First-principles data

InSb (P63/mmc), P = 1 GPa by MACE-MPA-0 (machine-learned potential) -> enthalpy relative to the rocksalt structure 24.55 meV/atom